{"formula": "NaAlO2", "sg": "P41212", "xc": "r2SCAN meta-GGA", "largest Pockels coefficient [pm/V]": 0.14, "largest n3r [pm/V]": 0.56, "largest n3r over the permittivity along the field [pm/V]": 0.08}
{"formula": "barium boride", "sg": "Pm-3m", "case": "holes", "xc": "HSE06 + SOC", "Seebeck coefficient at 600 K (doping 1e+18 per cm³) [μV/K]": 156, "Seebeck coefficient at 600 K (doping 1e+19 per cm³) [μV/K]": 383, "Seebeck coefficient at 600 K (doping 1e+20 per cm³) [μV/K]": 215, "Seebeck coefficient at 600 K (doping 1e+21 per cm³) [μV/K]": 87}
{"formula": "Mo2Te3Se", "sg": "P3m1", "case": "temp. 300 K", "xc": "r2SCAN+rVV10", "lattice thermal conductivity [W/(m K)]": 19, "isotopically pure lattice thermal conductivity [W/(m K)]": 21, "lattice thermal conductivity in 100 nm grains [W/(m K)]": 9.1, "lattice thermal diffusivity [mm²/s]": 12, "isochoric heat capacity [MJ/(m³ K)]": 1.60, "heat capacity weighted anharmonic linewidth percent of frequency": 0.39}
{"formula": "lead disulfide", "sg": "I4/mcm", "xc": "r2SCAN meta-GGA", "mean electronic permittivity": 11.80}
{"formula": "SrPdSi", "sg": "P213", "xc": "r2SCAN meta-GGA", "resistivity at 300 K [μΩ cm]": 29}
{"formula": "CdAl4Sb4S", "sg": "R3m", "xc": "r2SCAN+rVV10 and r2SCAN", "strongest infrared line [cm-1]": 323, "strongest infrared line's intensity [km/mol]": 1317, "total infrared intensity [km/mol]": 2861, "highest polar longitudinal frequency [cm-1]": 456}
{"formula": "L10 MnPd", "sg": "P4/mmm", "case": "temp. 300 K", "xc": "r2SCAN meta-GGA", "remark": "metallic, and in good metals electrons carry most of the heat; the lattice part leaves out scattering by electrons, so may be too high", "electronic thermal conductivity by Wiedemann Franz at 300 K (PBEsol) [W/(m K)]": 61, "lattice thermal conductivity [W/(m K)]": 13, "isotopically pure lattice thermal conductivity [W/(m K)]": 14, "lattice thermal conductivity in 100 nm grains [W/(m K)]": 10, "lattice thermal diffusivity [mm²/s]": 5.0, "isochoric heat capacity [MJ/(m³ K)]": 2.67, "heat capacity weighted anharmonic linewidth percent of frequency": 0.78}
{"formula": "Ba2SrBi2", "sg": "P-3m1", "case": "temp. 300 K", "xc": "r2SCAN+rVV10", "median free path (heat carriers) [nm]": 19, "median speed (heat carriers) [km/s]": 1.5, "median lifetime (heat carriers) [ps]": 12}